Calculated properties

With PBEsol+D3(BJ), we obtain for ordered HfS1.5Se0.5 [No. 8] a minimum optical phonon frequency ω_min at the Γ point (imaginary modes negative) of 59.65 cm-1.
Calculations on Nb2O8VW [No. 35] with SevenNet-l3i5 (machine-learned potential) (remark: not the ground state; doubtful: it relaxed to a cell whose proportions differ from the given one's by over 8%) yield a minimum optical phonon frequency ω_min at the Γ point (imaginary modes negative) of 69.63 cm-1.
Calculations on MoSeTe [No. 160] with PBE+D3(BJ) yield a minimum optical phonon frequency ω_min at the Γ point (imaginary modes negative) of 138.4 cm-1, a mean high-frequency relative permittivity of 16.88 and a long-wavelength index of refraction (isotropic average) of 4.109.
Calculations on ZnSiN2 (zinc silicon nitride) [No. 166] with MACE-MPA-0 (machine-learned potential) yield a minimum optical phonon frequency ω_min at the Γ point (imaginary modes negative) of -94.12 cm-1.